Calculated properties

Nb5Si4 (Cmce) | r²SCAN | calculated density: 6.56 g/cm^3 | formation energy with respect to competing phases: 99 meV/atom | cohesive energy per atom: 6.24 eV/atom | density of states at the Fermi level: 0.67 per eV per atom
lanthanum tungsten nitride (R3m) | r²SCAN | calculated density: 9.24 g/cm^3 | formation energy with respect to competing phases: 13 meV/atom
cubic strontium manganite | r²SCAN | calculated density: 5.81 g/cm^3 | formation energy with respect to competing phases: 38 meV/atom | cohesive energy per atom: 5.30 eV/atom
Rb2KAlF6 (I4/m) | GGA-PBE | calculated density: 3.39 g/cm^3 | cohesive energy per atom: 4.44 eV/atom; vs measured: Rb2KAlF6 (elpasolite, Fm-3m): density = 3.554 g/cm³ (single crystal, 293 K, X-ray density, single-crystal X-ray diffraction)
O5PdSrY2 (P4/mbm) | r²SCAN+rVV10 | calculated density: 6.28 g/cm^3 | formation energy with respect to competing phases: 44 meV/atom | cohesive energy per atom: 6.26 eV/atom
Cu4Fe3LaO12 (Im-3) | r²SCAN | calculated density: 6.27 g/cm^3 | formation energy with respect to competing phases: 84 meV/atom | cohesive energy per atom: 4.74 eV/atom | density of states at the Fermi level: 0.22 per eV per atom
Cl6PbRa (R-3) | r²SCAN+rVV10 | calculated density: 4.94 g/cm^3 | formation energy with respect to competing phases: 25 meV/atom | cohesive energy per atom: 3.27 eV/atom
Al2I3KS2 (P-1), spin-unpolarized | GGA-PBE | calculated density: 2.27 g/cm^3 | cohesive energy per atom: 3.28 eV/atom
Br9Li7O2V2 (C2/m) | r²SCAN+U+rVV10 | calculated density: 3.85 g/cm^3 | formation energy with respect to competing phases: 81 meV/atom
CuNa4O4 (I4/m) | r²SCAN+rVV10 | calculated density: 3.17 g/cm^3 | cohesive energy per atom: 3.45 eV/atom
KCrF5 (C2/c) | r²SCAN+U | calculated density: 3.06 g/cm^3
HfMoNTi (P4/nmm) | r²SCAN | calculated density: 9.98 g/cm^3 | cohesive energy per atom: 6.42 eV/atom | density of states at the Fermi level: 0.54 per eV per atom